Simulation summary

Calculations on a Br-on-O substitution (site 1 of 3) in orthorhombic magnesium orthovanadate (Cmce, No. 64) (sublattice concentration 1/16) with GGA-PBEsol yield a net spin magnetic moment per cell of 1 Bohr magnetons and a maximum site-projected spin moment of 0.676 Bohr magnetons.
With HSE, we obtain for monoclinic intermetallic Mg$_{4}$FePt$_{5}$Pd$_{4}$ (Cc, No. 9) (widely separated impurity pair) (remark: doubtful: it includes the strain energy of another functional's geometry) a defect pairing energy (negative when pairing is favourable) of 0.264 eV.
Calculations on a Ga-on-Cd substitution (site 1 of 2) in tetragonal ordered Mg$_{0.25}$Cd$_{0.75}$Te (I$\bar{4}$2m, No. 121) (sublattice concentration 1/12) with r²SCAN (remark: doubtful) yield a net spin magnetic moment per cell of 0.500 Bohr magnetons and a maximum site-projected spin moment of 0.128 Bohr magnetons.
With GGA-PBEsol, we obtain for orthorhombic intermetallic PtAg$_{3}$HgCu$_{3}$ (Pmmm, No. 47) a mean atomic volume of 14.9 Å³ per atom.
With HSEsol, we obtain for Ga substituting for In (14-fold site) in Ca4MgIn3 (R-3m) (1 in 12) a D(E) averaged from about 0.4 eV below to about 0.4 eV above E$_{F}$ of 0.374 states/eV per atom.
Calculations on a (100)-oriented monoclinic potassium gold chloride K$_{5}$AuCl$_{4}$ surface (C2/m, No. 12) (12.9 Å thick layer) with r²SCAN yield an ionization potential of 3.81 eV.
Calculations on O substituting for C (next to 1 Hf and 5 Ti) in Hf2Ti3C4 (C2/m) (1 in 12) with GGA-PBEsol yield a D(E) averaged from about 0.4 eV below to about 0.4 eV above E$_{F}$ of 0.309 states/eV per atom.
With r2SCAN+D3(BJ), we obtain for tetragonal intermetallic CaMgCu (P4/nmm, No. 129) a D(E) averaged from about 0.2 eV below to about 0.2 eV above E$_{F}$ of 0.566 states/eV per atom.
Calculations on monoclinic Sc$_{5}$CO$_{5}$ (C2/m, No. 12) with HSE yield a calculated energy gap of 0.00 eV.
With HSE, we obtain for a (11$\bar{2}$0)-oriented LiNbO3-type LiUO$_{3}$ surface (8.1 Å thick layer) a CBM depth below vacuum of 2.68 eV.
With PBEsol0, we obtain for Hf substituting for Zn in ilmenite-type ZnGeO3 (R-3) (1 in 8) a calculated energy of the lowest unoccupied state relative to the highest occupied state of 2.593 eV.
Calculations on a neutral Pd-on-Pt antisite defect in tetragonal intermetallic PtPdCu$_{6}$ (P4/mmm, No. 123) (32 atoms per supercell, pure elements as reference) with SevenNet-l3i5 (machine-learned potential) yield a formation enthalpy of 0.19 eV.